Simulation summary

Cu2TiS4 in #74
functional: r2SCAN meta-GGA
average volume of copper atoms by Bader partitioning: 12.3 Å³
average volume of titanium atoms by Bader partitioning: 8.8 Å³
average volume of sulfur atoms by Bader partitioning: 22.8 Å³

infinite-layer CaCuO2
functional: r2SCAN+U
average volume of calcium atoms by Bader partitioning: 11.1 Å³
average volume of copper atoms by Bader partitioning: 11.0 Å³
average volume of oxygen atoms by Bader partitioning: 12.3 Å³

LaCoCuGe2 in I-4m2
functional: r2SCAN meta-GGA
average volume of lanthanum atoms by Bader partitioning: 21.3 Å³
average volume of cobalt atoms by Bader partitioning: 14.5 Å³
average volume of copper atoms by Bader partitioning: 14.4 Å³
average volume of germanium atoms by Bader partitioning: 19.7 Å³

Ce2Hf2O7 in Fd-3m
functional: r2SCAN+U
average volume of cerium atoms by Bader partitioning: 17.6 Å³
average volume of hafnium atoms by Bader partitioning: 10.0 Å³
average volume of oxygen atoms by Bader partitioning: 14.1 Å³